Calculated properties

| crystal | system | theory | remark | Cl 2p3/2 binding energy shift relative to Cl bonded to Hf in gas-phase HfCl₄ [eV] |
|---|---|---|---|---|
| AlN(0001) with 75% F coverage relative to the top-layer Al sites | Cl atom (bonded to Hf; one of 2 alike) of intact adsorbed HfCl4, areal coverage of 1.00 per square nanometer | HSE06 ΔSCF on r2SCAN+rVV10 geometries | not checked against measurements; the slab has an unscreened polarization field; a bond of the surface opens | -1.32 |